compound	system	theory	remark	result
N-for-O substitution in amorphous Ga-Zn oxide with 5 Ga to every 1 Zn	charge -1, as a nitride ion, with N bonded to Ga at 1.83 Å, Ga at 1.85 Å, Ga at 1.92 Å	r2SCAN meta-GGA	a learned potential made the glass	highest harmonic LVM wavenumber of the defect in a rigid host 785 cm^-1; Bader charge on that N atom -1.61 e
single added water, H₂O or 2OH, in amorphous In–Ga–O (In:Ga = 3:1 at.)	charge 0, as two hydroxyls, with O bonded to In at 2.06 Å, In at 2.16 Å, and O bonded to In at 2.17 Å, In at 2.21 Å	r2SCAN meta-GGA	a learned potential made the glass	highest harmonic LVM wavenumber of the defect in a rigid host 3471 cm^-1; avg. Bader charge per atom of that O -1.29 e
interstitial F in amorphous In-Ga-Zn oxide (In:Ga:Zn = 5:1:3)	charge -1, as a fluoride ion, with F bonded to Ga at 2.10 Å, In at 2.33 Å, Zn at 2.35 Å, In at 2.48 Å	r2SCAN meta-GGA	a learned potential made the glass	highest harmonic LVM wavenumber of the defect in a rigid host 351 cm^-1; Bader charge on that F atom -0.82 e
F_i in a-In-Ga-Zn-O (In:Ga:Zn = 10:1:1)	q = -1, fluoride, d(F–In) = 2.04 Å, 2.08 Å	r2SCAN meta-GGA	a learned potential made the glass	highest harmonic LVM wavenumber of the defect in a rigid host 525 cm^-1; Bader charge on that F atom -0.78 e
F-for-O substitution in amorphous In-Zn oxide with 5 In to every 1 Zn	defect charge +1, fluoride anion with In–F bonds of 2.19 Å, 2.26 Å and 2.58 Å	r2SCAN meta-GGA	a learned potential made the glass	highest harmonic LVM wavenumber of the defect in a rigid host 350 cm^-1; Bader charge on that F atom -0.81 e
substitutional Cl at the O site in a-InGaZnO with In:Ga:Zn = 1:1:2	charge +1, as a chloride ion, with Cl bonded to In at 2.50 Å, In at 2.56 Å, Zn at 2.63 Å	r2SCAN meta-GGA	a learned potential made the glass	highest harmonic LVM wavenumber of the defect in a rigid host 267 cm^-1; Bader charge on that Cl atom -0.65 e
interstitial Cl in amorphous In-Ga-Zn oxide (In:Ga:Zn = 3:1:1)	charge -1, as a chloride ion, with Cl bonded to In at 2.52 Å, In at 2.56 Å, In at 2.71 Å	r2SCAN meta-GGA	a learned potential made the glass	highest harmonic LVM wavenumber of the defect in a rigid host 265 cm^-1; Bader charge on that Cl atom -0.65 e
substitutional fluorine impurity (F_O) in amorphous InGaZnO4	q = +1, fluoride, d(F–Zn) = 1.93 Å, 2.06 Å	r2SCAN meta-GGA	a learned potential made the glass	highest harmonic LVM wavenumber of the defect in a rigid host 393 cm^-1; Bader charge on that F atom -0.78 e
a-Ga-Zn-O (Ga:Zn = 1:1) containing an O_i defect	charge -2, as an oxide ion, with O bonded to Ga at 1.80 Å, Zn at 1.90 Å, Zn at 2.14 Å	r2SCAN meta-GGA	a learned potential made the glass	highest harmonic LVM wavenumber of the defect in a rigid host 690 cm^-1; Bader charge on that O atom -1.31 e
F on O's site in amorphous In-Ga oxide (In:Ga = 1:2)	charge +1, as a fluoride ion, with F bonded to Ga at 1.94 Å, Ga at 2.03 Å	r2SCAN meta-GGA	a learned potential made the glass; it settled at another place or with other bonds	highest harmonic LVM wavenumber of the defect in a rigid host 446 cm^-1; Bader charge on that F atom -0.81 e